gaseous Mg(OAc)2, name: bis(acetato)magnesium by G0W0@ωB97X-D3(BJ)//ωB97X-D3(BJ) -> binding energy of occupied level 1, counted from the highest, with levels of like energy grouped 11.4 eV